Calculated properties

| Compound | Symmetry | Case | Method | Remark | Result |
|---|---|---|---|---|---|
| Mg2HgZn2Se5 | R3m | +3% uniaxial strain along [11-20] | DFT-PBEsol | - | E_strain 3.477 meV per atom; uniaxial normal stress (compression negative) 1.461 GPa |
| Cu3AsS4 | P-43m, cubic | +1% biaxial strain in the (111) plane | PET-MAD-S 1.6 (machine-learned potential) | - | E_strain 1.813 meV per atom; mean in-plane stress σ_∥ (positive = tensile) 1.522 GPa |
| Ra2AsI | R-3m, rhombohedral | -1% uniaxial strain along [11-20] | r2SCAN+D3(BJ) | - | E_strain 0.463 meV per atom; uniaxial normal stress (compression negative) -0.327 GPa |
| gamma-GaSe | R3m | +1.6% uniaxial strain along [11-20] | r2SCAN+D3(BJ) | - | E_strain 1.792 meV per atom; uniaxial normal stress (compression negative) 1.441 GPa |
| AlGaAsSb | R3m, rhombohedral | +3% shear strain between [11-20] and [0001] | DFT-r2SCAN | - | E_strain 2.455 meV per atom; shearing stress 1.008 GPa |
| Al2NiMo | Fm-3m, cubic | +3% biaxial strain in the (001) plane, other dimensions held | HSE03 | doubtful | E_strain 26.40 meV per atom |
| AlGaNbTi | Pmmm, orthorhombic | +2% biaxial strain in the (100) plane, other dimensions held | PET-OMat-S (machine-learned potential) | - | E_strain 11.06 meV per atom; mean in-plane stress σ_∥ (positive = tensile) 5.069 GPa |
| Ti2Ba3O7 | Fmm2, orthorhombic | -0.75% uniaxial strain along [010] | DFT-PBEsol | - | E_strain 0.403 meV per atom; uniaxial normal stress (compression negative) -1.218 GPa |
| InGa5As6 | P31m | -3% uniaxial strain along [11-20] | DFT-PBEsol | - | E_strain 7.028 meV per atom; uniaxial normal stress (compression negative) -3.171 GPa |
| AgTiZr | I4mm, tetragonal | +2% uniaxial strain along [100] | EAM (force field) | - | E_strain 1.096 meV per atom; uniaxial normal stress (compression negative) 0.802 GPa |
| GaAu2Mn | Fm-3m, cubic | +2.4% uniaxial strain along [110] | DFT-PBEsol | doubtful: a reported test of magnetic order or of stability may not show what is said of it | E_strain 0.004 meV per atom |
| Pt2RhSc | P4/mmm, tetragonal | -1% uniaxial strain along [100] | PET-OMat-S (machine-learned potential) | - | E_strain 0.906 meV per atom; uniaxial normal stress (compression negative) -1.824 GPa |